Computed values

formula; space group; theory; G [GPa]; elastic modulus [GPa]
Zr3Ge2; #127; DFT (r2SCAN); 85; 210